DFT results

crystal & symmetry & case & functional & remark & result & experiment \\
\hline
CaBeVN3 & P21 & - & the RPA on formation and cohesion (on PBEsol's orbitals) & - & formation energy E$_f$ at the RPA level -1.04 eV/atom; cohesive energy in the random-phase approximation 5.07 eV/atom & - \\
zinc-blende indium phosphide & F-43m, No. 216 & - & r2SCAN+rVV10 & - & modulus of elasticity in shear 34 GPa; Young's modulus E 88 GPa & shear modulus = 34 GPa, Young's modulus = 93.8 GPa (zincblende, isotropic polycrystal average) \\
NaCl-type thorium monosulfide & - & - & PBE & - & net magnetization 0.00 μ_B/atom & - \\
CeFeCoB$_6$ & Imm2, No. 44 & - & r2SCAN & - & max. atomic moment 1.76 Bohr magnetons; saturation magnetisation μ_0M_s 0.35 T; abs(P(E$_F$)) 14 %; energy advantage of parallel spin alignment over the best alternative arrangement 67 meV per magnetic atom & - \\
Cd2Ni3O5 & R-3m & - & r2SCAN+U & the magnetic order is undecided & net magnetization 0.20 μ_B/atom & - \\
samarium borate & Pnma, No. 62 & - & PBE & - & modulus of elasticity in shear 51 GPa; Young's modulus E 134 GPa & - \\
Rb$_2$Y$_2$NF$_5$ & P4/mmm, No. 123 & - & r2SCAN & - & modulus of elasticity in shear 37 GPa; Young's modulus E 93 GPa & - \\
AuCu$_{2}$RbTe$_{2}$ & C2/m, No. 12 & - & r2SCAN+rVV10 & - & atomic volume 25.3 Å^3/atom & - \\
YNi$_2$Ge$_2$ & I4/mmm, No. 139 & - & r2SCAN & - & density 7.34 g/cm^3; signed distance to the hull of all other phases (positive above) -46 meV per atom; energy of cohesion 4.95 eV/atom; total density of states (TDOS) at E$_F$ 0.61 per eV per atom & - \\
CsSmCdSe3 & Cmcm & - & HSE06 & 4f levels left out & calculated bandgap energy 3.03 eV & band gap = 2.45 eV (single crystal, (001) face) \\
Sr2NbO3N & Cmcm & - & r2SCAN+rVV10 & - & net magnetization 0.00 μ_B/atom & - \\
Sc$_3$Zr$_2$P$_4$ & C2/m, No. 12 & - & r2SCAN+rVV10 & - & formation energy from the elements -1.46 eV/atom & - \\
Sr$_4$MnO$_5$ & C2, No. 5 & - & r2SCAN+U & - & calculated bandgap energy 2.36 eV & - \\
KCaB$_3$O$_3$F$_6$ & P-6c2, No. 188 & - & r2SCAN0 & - & atomic volume 12.7 Å^3/atom & - \\
orthorhombic sodium tetrafluoroborate & - & - & DD-r2SCANH & - & DD-r²SCANH direct–fundamental gap difference E$_g$,dir − E$_g$ 0.24 eV & - \\
LiCrVO$_3$ & C2, No. 5 & - & r2SCAN+U & - & density 4.77 g/cm^3; signed distance to the hull of all other phases (positive above) 12 meV per atom & - \\
Cs4Na5Sb3 & P-43m & - & r2SCAN+rVV10 & - & density 3.38 g/cm^3; signed distance to the hull of all other phases (positive above) 177 meV per atom; energy of cohesion 1.82 eV/atom & - \\
La$_4$Ni$_3$O$_9$ & Immm, No. 71 & - & r2SCAN & - & net magnetization 0.00 μ_B/atom & - \\
brucite magnesium hydroxide & P-3m1, No. 164 & - & r2SCAN+D3 & - & net magnetization 0.00 μ_B/atom & - \\
Ba2ThP2S & P-3m1 & - & an optimally tuned hybrid (PBE-based, with a spin-orbit correction) & - & calculated difference between the minimum direct gap and the fundamental gap with the optimally tuned hybrid functional 0.17 eV & - \\
ErSI & Pmmn, No. 59 & - & HSE06 & 4f levels left out & calculated bandgap energy 3.39 eV & - \\
NaLa$_2$Ni$_2$N$_3$ & I4/mmm, No. 139 & double counting: following, kelvin: 600 & PBEsol+DMFT at 600 K & - & DMFT magnetic-ion character of the band-edge states (lesser of the two edge values, 0 if there is no gap or a broad band defines it) 0.0 % & - \\
cesium strontium chloride & P4/mbm, No. 127 & - & r2SCAN+rVV10 & - & density 3.14 g/cm^3; signed distance to the hull of all other phases (positive above) 21 meV per atom; energy of cohesion 4.02 eV/atom & - \\
TlLuF$_4$ & Pnma, No. 62 & - & HSE06 & - & atomic volume 15.4 Å^3/atom & - \\